First-principles data

compound	space group	method	Drude plasma energy ħΩ_p [eV]	vF,rms [×10⁵ m/s]	ρ·λ [×10⁻¹⁶ Ω m²]	ωp,min [eV]	ħω_p (max) [eV]	ρ × λ (best axis) [×10⁻¹⁶ Ω m²]
trigonal Al2Ge2Sr	#164	r2SCAN meta-GGA	0.81	3.37	270	0.48	0.94	211
tetragonal Ni2RhSb	#123	r2SCAN meta-GGA	2.90	2.96	18.2	2.42	3.11	16.3
TlAgI3	P21/m	r²SCAN+rVV10	1.84	3.36	50.5	0.69	2.56	26.5
monoclinic Al3Au3Y	#11	r2SCAN meta-GGA	4.30	6.16	17.8	2.94	5.95	9.39
tetragonal InNTi2Zr	#123	r2SCAN meta-GGA	1.86	2.26	35.0	1.81	1.94	34.5
tetragonal ordered Pt3In0.75Al0.25	#123	r2SCAN meta-GGA	4.24	3.78	11.5	3.69	4.48	10.3
orthorhombic CoPt2S4	#74	r2SCAN meta-GGA	2.88	3.45	21.7	2.67	3.06	19.7
Sr5Pt19	R-3m	r2SCAN meta-GGA	3.23	3.66	19.1	2.36	3.58	16.1
tetragonal AuCCoY2	#123	r2SCAN meta-GGA	3.41	4.48	19.7	3.36	3.49	19.3
tetragonal RhRu2Ta	#123	r2SCAN meta-GGA	6.91	5.34	5.97	6.82	6.96	5.85
orthorhombic Ge4Pd4Yb3	#71	r2SCAN meta-GGA	2.67	2.12	18.9	2.10	3.29	12.2
orthorhombic CoTe2Y6	#38	r²SCAN+rVV10	1.46	1.66	41.3	0.90	2.03	22.5
tetragonal ordered In0.5Ga4.5Sn	#123	r2SCAN meta-GGA	8.55	12.4	8.74	6.33	9.47	7.26
orthorhombic Au14NiSn	#38	r2SCAN meta-GGA	5.19	7.08	14.1	5.07	5.31	13.9
orthorhombic NbPTi2	#63	r2SCAN meta-GGA	2.78	2.69	18.4	2.50	2.95	17.0
tetragonal BIn2Ir4Mg2	#139	r2SCAN meta-GGA	5.44	8.36	14.4	4.86	6.43	10.8
tetragonal Ni12PtSb3	#123	r2SCAN meta-GGA	2.38	1.69	19.6	1.76	2.64	16.0
TiMn5Co6	Immm	r2SCAN meta-GGA	3.15	2.62	15.6	2.92	3.36	13.9
triclinic Bi2O14Sr3V3	#2	r2SCAN meta-GGA	0.94	1.56	88.4	0.13	1.62	30.2
rhombohedral AgCu2Sr	#160	r2SCAN meta-GGA	5.18	8.02	15.9	2.86	6.01	12.3
SrAu2ZnGe	Imm2	r2SCAN meta-GGA	4.91	7.51	17.0	4.20	5.44	15.2
tetragonal CaCoP	#129	r²SCAN+rVV10	2.83	3.50	22.3	2.34	3.04	18.7
tetragonal Hf4N4V	#87	r2SCAN meta-GGA	3.13	3.95	22.7	2.71	3.33	21.1
C26H18Mn4N20O10	P-1	r²SCAN+rVV10	0.40	0.62	318	0.04	0.63	149